Calculated properties

Be₂SrAs₂ (P-3m1); HSE12; volume per atom: 18.9 Å3/atom
Cs₂AcLaS₃O (Pm); SCAN+rVV10; volume per atom: 31.2 Å3/atom
Ga3AlSeTe3S2 (Cm); r²SCAN; volume per atom: 27.7 Å3/atom
MgZnSe₂ (P-4m2); r²SCAN; volume per atom: 24.4 Å3/atom